Mg7Zn (P-6m2) | PBE | density of states within about 0.4 eV of the Fermi energy: 0.321 states/eV per atom